BaSr6PbBe4Ti7O26 (space group Cm) / at 0 K, r2SCAN / maximum clamped Pockels coefficient r^S: 44.90 pm/V / constant-strain EO figure of merit n³r in the most favorable direction: 508.3 pm/V / maximum ratio of clamped n³r to the dielectric constant in the field direction: 8.86 pm/V
Co7As (space group Fm-3m) / DFT-r2SCAN / B0: 188 GPa
CuGaSi2As4 (space group I-4) / DFT-r2SCAN / ρ: 4.83 g/cc / cohesive energy of the solid: 3.65 eV per atom
Ag6NiGe2O6 (space group P-31m) / r2SCAN, from the optical spectrum / conduction-electron plasma energy: 4.59 eV
ScGeSe3 (space group P-31m), start: r²SCAN, carriers: holes / G0W0@r2SCAN, with spin-orbit coupling where it matters, averaged at 300 K, over all directions / direction-averaged hole mass from G0W0: 1.22 m_e
SeCl2 (selenium(II) chloride) (space group P212121), (1 0 2) surface / r2SCAN+D4 / surface formation energy: 0.13 J/m^2
LaVN2 (space group I-42d) / DFT-r2SCAN (remark: the magnetic order is undecided) / magnetic moment: 0.29 μB/atom
K5CuO4 (space group P21/c) / r2SCAN+U / theoretical minimum direct energy gap: 1.37 eV
AsS2 (space group P21) / r2SCAN+rVV10 / shear modulus: 12 GPa / elastic modulus (E): 30 GPa
CsCoO2 (space group Cmcm) / r2SCAN+U / average volume per atom: 22.2 Å3/atom
Ti4GeB4N (space group R3m) / DFT-r2SCAN / bulk resistivity at room temperature: 22.7 μΩ·cm
Au2SbAsTe2 (space group P21/c) / DFT-r2SCAN / shear modulus: 18 GPa / elastic modulus (E): 44 GPa